Calculated properties

- Ti4Fe in I4/m, #87, (100) surface plane, slab thickness = 14.1 Å: vdW-DF-cx E_vac − E_F 3.81 eV
- Sr2BiF2, thin film exposing the (101) face, about 8 Å thick, orientation given in the ordered crystal's axes, with chlorine in place of the outermost fluorine: r2SCAN meta-GGA E_vac − E_F 2.85 eV
- NiSn6Bi in C2/m, #12, (110) surface plane, slab thickness = 3.4 Å: r2SCAN meta-GGA (remark: doubtful) E_vac − E_F 4.53 eV
- Ti5Co3Al2 in P4/mmm, #123, (110) surface plane, slab thickness = 8.1 Å: r2SCAN meta-GGA (remark: doubtful) E_vac − E_F 4.19 eV
- PuIn in P4/mmm, #123, (101) surface plane, slab thickness = 10.5 Å: BLYP E_vac − E_F 3.21 eV
- Co2ZnAl3 in P4/mmm, #123, (101) surface plane, slab thickness = 10.9 Å: DFT (PBEsol) E_vac − E_F 4.22 eV
- SrMg2Ir2 in I4/mmm, (100) surface, 6.5 Å film: r2SCAN meta-GGA E_vac − E_F 3.94 eV
- Mg4Ag5Sn in P4/mmm, #123, (110) surface plane, slab thickness = 4.8 Å: MVS E_vac − E_F 3.94 eV
- Mg5La2Y in I4/mmm, #139, (110) surface plane, slab thickness = 7.7 Å: DFT (PBEsol) E_vac − E_F 3.39 eV
- HfZr3Nb, (010) film, about 14 Å thick (on the ordered crystal's own axes): HSE06 hybrid DFT E_vac − E_F 3.83 eV
- Ag2CuSnSe4 in I-42m, #121, (100) surface plane, slab thickness = 11.4 Å: HSE06 hybrid DFT E_vac − E_F 5.24 eV
- LaScPt2Ge2 in P-3m1, #164, (10-10) surface plane, slab thickness = 7.6 Å: vdW-DF-C09 E_vac − E_F 4.53 eV
- Sc2Au3Ag, thin film exposing the (110) face, approx. thickness 12 Å, Li instead of the outermost Ag: DFT (PBEsol) E_vac − E_F 4.14 eV
- Ti5WRu4 in P4/mmm, (110) surface, 8.6 Å film: optB88-vdW E_vac − E_F 4.28 eV
- FeCr2Se4 in C2/m, #12, (110) surface plane, slab thickness = 6.8 Å: DFT-LDA E_vac − E_F 4.95 eV
- Ru5Pt in P-6m2, #187, (11-20) surface plane, slab thickness = 4.1 Å: r2SCAN meta-GGA E_vac − E_F 4.62 eV
- SrCaAuAl in Amm2, #38, (110) surface plane, slab thickness = 6.2 Å: DFT (PBEsol) E_vac − E_F 3.12 eV
- MoPt3Ni3 in P63/m, (0001) surface, 10.7 Å film: r2SCAN meta-GGA E_vac − E_F 5.30 eV
- Cr2Mn in P-3m1, #164, (10-10) surface plane, slab thickness = 10.2 Å: r2SCAN+rVV10 E_vac − E_F 4.36 eV
- ZrPtPdIn in F-43m, (110) surface, 6.9 Å film: r2SCAN meta-GGA E_vac − E_F 4.11 eV
- ordered Hf0.75Ti0.25P in P3m1, #156, (11-20) surface plane, slab thickness = 3.6 Å: HSE06 hybrid DFT E_vac − E_F 4.61 eV
- Rh3Ga in Pmmn, #59, (100) surface plane, slab thickness = 6.6 Å: SOGGA E_vac − E_F 4.87 eV
- CaFe2SiP, thin film exposing the (100) face, approx. thickness 8 Å, Sr instead of the outermost Ca: r2SCAN meta-GGA (remark: doubtful) E_vac − E_F 3.35 eV
- Hf6CuTe2, (10-10) film, about 13 Å thick (on the ordered crystal's own axes), with Sn for the outermost Hf: DFT (PBEsol) E_vac − E_F 4.35 eV
- chromium monogermanide in P6/mmm, #191, (10-10) surface plane, slab thickness = 10.0 Å: r2SCAN meta-GGA E_vac − E_F 4.46 eV
- LaPd7As2 in I4/mmm, #139, (100) surface plane, slab thickness = 6.2 Å: r2SCAN meta-GGA E_vac − E_F 4.06 eV
- BaIrRhSi2 in I-4m2, #119, (100) surface plane, slab thickness = 6.1 Å: DFT (PBEsol) E_vac − E_F 3.59 eV
- YZr4Ru5 in P4/mmm, #123, (110) surface plane, slab thickness = 9.2 Å: BEEF-vdW E_vac − E_F 4.23 eV
- BaGa2Al4, thin film exposing the (110) face, ~9 Å thick, indexed on the ordered crystal's axes: optB88-vdW E_vac − E_F 4.18 eV
- HfPd4Al3 in R-3m, #166, (11-20) surface plane, slab thickness = 11.0 Å: r2SCAN meta-GGA E_vac − E_F 4.46 eV
- TaAl6, thin film exposing the (101) face, roughly 8 Å in thickness, a {771} face of the cubic parent, outermost aluminum substituted with copper: HSEsol E_vac − E_F 4.24 eV
- Mo2PtPd6 in C2/m, #12, (001) surface plane, slab thickness = 11.6 Å: WC E_vac − E_F 4.79 eV